Q: What does DFT (LDA) give for Cs2KOI (P4/mmm)?
A: The aggregate shear-wave velocity V_S is 1.718 km/s and the Θ_D (elastic) is 176.7 K.

Task: estimate the DFT-PBEsol result for B3Al4P3As4 (R3m).
Answer: aggregate shear-wave velocity V_S 3.997 km/s and Θ_D (elastic) 505.9 K

Task: estimate the EAM (force field) result for Pt2CuAg5 (I4/mmm).
Answer: aggregate shear-wave velocity V_S 1.921 km/s and Θ_D (elastic) 258.2 K

Q: What does DFT-PBEsol give for Y5GaN6 (P2/m)?
A: The aggregate shear-wave velocity V_S is 3.904 km/s and the Θ_D (elastic) is 541.1 K.

Task: estimate the PBEsol+D3 result for BaSnF4 (Amm2).
Answer: aggregate shear-wave velocity V_S 1.950 km/s and Θ_D (elastic) 248.3 K

Task: estimate the DFT-PBEsol result for CrMoSi4C6 (P3m1).
Answer: aggregate shear-wave velocity V_S 5.305 km/s and Θ_D (elastic) 794.2 K

Task: estimate the GFN1-xTB (tight binding) result for B7NP6 (R3).
Answer: aggregate shear-wave velocity V_S 7.104 km/s and Θ_D (elastic) 1050 K

Q: What does DFT-PBEsol give for RbNaCdO2 (C2/m)?
A: The aggregate shear-wave velocity V_S is 2.065 km/s and the Θ_D (elastic) is 262.4 K.

Task: estimate the HISS+SOC result for CdZn3Se3Te (Pmm2).
Answer: aggregate shear-wave velocity V_S 2.179 km/s and Θ_D (elastic) 246.5 K

Q: What does SevenNet-l3i5 (machine-learned potential) give for Nb8TaW3 (C2/m)?
A: The aggregate shear-wave velocity V_S is 1.746 km/s and the Θ_D (elastic) is 225.6 K.

Task: estimate the PET-OMat-S (machine-learned potential) result for Ca2Mn4N2AsP (Amm2) (remark: not the ground state).
Answer: aggregate shear-wave velocity V_S 3.604 km/s and Θ_D (elastic) 502.9 K

Q: What does PET-OMat-S (machine-learned potential) give for Ti3NiPd2Ge3 (Amm2)?
A: The aggregate shear-wave velocity V_S is 2.729 km/s and the Θ_D (elastic) is 367.5 K.

Task: estimate the DFT-PBEsol result for Ta3VPt4Al4 (P-43m).
Answer: aggregate shear-wave velocity V_S 2.623 km/s and Θ_D (elastic) 334.9 K

Task: estimate the DFT-PBEsol result for In2GaAl2P5 (I-4m2).
Answer: aggregate shear-wave velocity V_S 3.266 km/s and Θ_D (elastic) 385.2 K

Q: What does SevenNet-0 (machine-learned potential) give for CsTaOBr2Cl2 (C2)?
A: The aggregate shear-wave velocity V_S is 1.218 km/s and the Θ_D (elastic) is 128.4 K.

Q: What does PET-MAD-S 1.6 (machine-learned potential) give for Cu2Ga2Se2TeS (C2)?
A: The aggregate shear-wave velocity V_S is 2.289 km/s and the Θ_D (elastic) is 270.7 K.

Q: What does DFT (LDA) give for Ge3C (R3m)?
A: The aggregate shear-wave velocity V_S is 2.943 km/s and the Θ_D (elastic) is 382.1 K.

Task: estimate the DFT-PBEsol result for NiB (Cmcm).
Answer: aggregate shear-wave velocity V_S 4.009 km/s and Θ_D (elastic) 672.4 K

Task: estimate the SevenNet-l3i5 (machine-learned potential) result for Li2Mg2InGaO6 (C2).
Answer: aggregate shear-wave velocity V_S 4.142 km/s and Θ_D (elastic) 637.6 K

Task: estimate the MACE-MPA-0 (machine-learned potential) result for Ti6Mn3TlIn2 (Cmmm) (remark: doubtful: it relaxed to a cell whose proportions differ from the given one's by over 8%).
Answer: aggregate shear-wave velocity V_S 1.977 km/s and Θ_D (elastic) 261.3 K

Task: estimate the HSEsol result for ZnAgIn2Al6 (Amm2).
Answer: aggregate shear-wave velocity V_S 2.418 km/s and Θ_D (elastic) 301.1 K

Task: estimate the PET-OMAD-S (machine-learned potential) result for TaNbW8Mo2 (Cm).
Answer: aggregate shear-wave velocity V_S 2.491 km/s and Θ_D (elastic) 330.5 K

Task: estimate the DFT-PBEsol result for Sn3Si6C (Imm2).
Answer: aggregate shear-wave velocity V_S 3.152 km/s and Θ_D (elastic) 375.9 K

Task: estimate the DFT-PBEsol result for NbMo2 (Fmmm).
Answer: aggregate shear-wave velocity V_S 3.248 km/s and Θ_D (elastic) 429.9 K

Q: What does hybrid DFT (HSE06) give for VZr2 (P6/mmm)?
A: The aggregate shear-wave velocity V_S is 2.448 km/s and the Θ_D (elastic) is 298.5 K.

Task: estimate the DFT-PBEsol result for Fr2Ag3Au3S4 (P-1).
Answer: aggregate shear-wave velocity V_S 0.985 km/s and Θ_D (elastic) 104.8 K

Q: What does DFT-PBEsol give for RbAuSeSO8 (P1)?
A: The aggregate shear-wave velocity V_S is 1.255 km/s and the Θ_D (elastic) is 164.9 K.

Task: estimate the DFT (r2SCAN) result for GaTaSe4 (P2/c).
Answer: aggregate shear-wave velocity V_S 1.867 km/s and Θ_D (elastic) 209.9 K

Q: What does DFT-PBEsol give for NaCd2GaSe4 (Pmn21)?
A: The aggregate shear-wave velocity V_S is 1.593 km/s and the Θ_D (elastic) is 176.9 K.

Task: estimate the PET-OMat-S (machine-learned potential) result for Sr2Zn4AlGaGe2 (Amm2).
Answer: aggregate shear-wave velocity V_S 2.535 km/s and Θ_D (elastic) 303.1 K

Q: What does DFT-PBEsol give for Ga3Al3As4Sb2 (Cm)?
A: The aggregate shear-wave velocity V_S is 2.736 km/s and the Θ_D (elastic) is 310.9 K.

Task: estimate the MACE-MPA-0 (machine-learned potential) result for Sn5PbSi4Ge2 (P1).
Answer: aggregate shear-wave velocity V_S 1.943 km/s and Θ_D (elastic) 213.4 K